First-principles data

BaHBrCl (Pm, No. 6), +1% biaxial strain in the (001) plane
functional: MACE-MPA-0 (machine-learned potential)
energy relative to the unstrained cell: 0.655 meV/atom
mean in-plane stress, positive in tension: 0.368 GPa

Li2PbGeS3Se (Cm), +2% biaxial strain in the (010) plane
functional: LDA
energy relative to the unstrained cell: 4.005 meV/atom
mean in-plane stress, positive in tension: 1.512 GPa